Within transition-state theory on optB88-vdW//r2SCAN+rVV10, the reaction [C4H9S]* + ZrCp(NMe2)3 → NMe2* + [C4H9S]Zr(C5H5)(NMe2)2 (ZrCp(NMe2)3 = (cyclopentadienyl)tris(dimethylamido)zirconium) at a full inhibitor layer of butanethiol (bound by BuSH → C4H9S* + ½ H2; 6.1 per nm²), less one molecule per cell, on bare W(110) (1.48 nm² cell, gas at 10 Pa) (remark: not checked against measurements; from a constrained structure, not a true saddle; the reference layer relaxed to a lower form; with estimated vibrations) is found to have a log10 of the first-order rate constant for reaction of the adsorbed species, in s⁻¹, at 250 °C of -55.9.

The reaction [C2H6N]* + Ru(tmm)(CO)3 → [C2H6N]Ru(tmm)(CO)2* + CO (Ru(tmm)(CO)3 = tricarbonyl(trimethylenemethane)ruthenium) at a full inhibitor layer of (dimethylamino)trimethylsilane (bound by SiMe3(NMe2) → SiC3H9* + C2H6N*; 0.8 per nm²) on bare a-HfO2 (at a gas pressure of 10 Pa, in a 1.19 nm² simulation cell) was studied in transition-state theory on optB88-vdW//r2SCAN+rVV10 (remark: not checked against measurements; an unconfirmed saddle; one patch of a glass that a learned potential made; with estimated vibrations), where its log10 of the first-order rate constant for reaction of the adsorbed species, in s⁻¹, at 250 °C equals -9.6.

Within transition-state theory on rev-vdW-DF2//r2SCAN+rVV10, the reaction O-H* + Ru(EtCp)2 → O-Ru(EtCp)* + EtCpH (Ru(EtCp)2 = bis(ethylcyclopentadienyl)ruthenium) at a full inhibitor layer of octylphosphonic acid (bound by OctPO3H2 + OH* → PC8H18O3* + H2O; 4.1 per nm²), less one molecule per cell, on amorphous SiO2 surface bearing 4.1 OH groups per nm² (at a gas pressure of 10 Pa, in a 1.45 nm² simulation cell) (remark: not checked against measurements; from a constrained structure, not a true saddle; one patch of a glass that a learned potential made; the reference layer relaxed to a lower form; the slab has a lower form; with estimated vibrations) is found to have a log10 of the first-order rate constant for reaction of the adsorbed species, in s⁻¹, at 250 °C of -22.3.

Within transition-state theory on optB88-vdW//r2SCAN+rVV10, the reaction Ru(tmm)(CO)3 → Ru(tmm)(CO)2* + CO* (Ru(tmm)(CO)3 = tricarbonyl(trimethylenemethane)ruthenium) at a full inhibitor layer of 1,2-ethanedithiol (bound by ethanedithiol → C2H5S2* + ½ H2; 3.4 per nm²) on bare TiN(100) surface (at a gas pressure of 10 Pa, in a 1.78 nm² simulation cell) (remark: not checked against measurements; an unconfirmed saddle; its electronic state is in doubt; the reference layer relaxed to a lower form; with estimated vibrations) is found to have a log10 of the first-order rate constant for reaction of the adsorbed species, in s⁻¹, at 250 °C of -4.4.

Within transition-state theory on rev-vdW-DF2//r2SCAN+rVV10, the reaction [C7H8N]* + Ru(EtCp)2 → EtCp* + [C7H8N]Ru(EtCp) (Ru(EtCp)2 = bis(ethylcyclopentadienyl)ruthenium) at a full inhibitor layer of p-toluidine (bound by toluidine → C7H8N* + ½ H2; 4.0 per nm²) on clean (111) facet of Cu (at a gas pressure of 10 Pa, in a 1.48 nm² simulation cell) (remark: not checked against measurements; a higher saddle may lie on the way; a surface atom is drawn up, over an unknown barrier; an inhibitor lifts off the surface, over an unknown barrier; from a constrained structure, not a true saddle; the products lie above the transition state; with estimated vibrations) is found to have a log10 of the first-order rate constant for reaction of the adsorbed species, in s⁻¹, at 250 °C of -24.1.

The reaction [C2H5O]* + HfI4 → I* + [C2H5O]HfI3 at a full inhibitor layer of ethanol (bound by EtOH → C2H5O* + ½ H2; 5.7 per nm²) on clean (0001) facet of Ru (at a gas pressure of 10 Pa, in a 1.57 nm² simulation cell) was studied in transition-state theory on optB88-vdW//r2SCAN+rVV10 (remark: not checked against measurements; a lower path may exist; from a constrained structure, not a true saddle; the top may be a constrained point on the way into the layer; with estimated vibrations), where its log10 of the first-order rate constant for reaction of the adsorbed species, in s⁻¹, at 250 °C equals 1.6.